Simulation summary

monoclinic Ca8AuGa2 in C2/m, No. 12 by DFT-r2SCAN (remark: metallic, and in good metals electrons carry most of the heat) → K/μ 1.65, longitudinal sound velocity 3.98 km s⁻¹, transverse acoustic velocity 2.31 km s⁻¹, average acoustic velocity 2.56 km s⁻¹, Debye characteristic temperature 244 K, minimum lattice thermal conductivity κ_min 0.49 W/m·K
orthorhombic La2IrSi in Amm2, No. 38 by DFT-r2SCAN → C_abs/V of a small sphere in water (400–700 nm) 16 μm²/μm³, C_abs/V of a small sphere in water (700–1350 nm) 5.8 μm²/μm³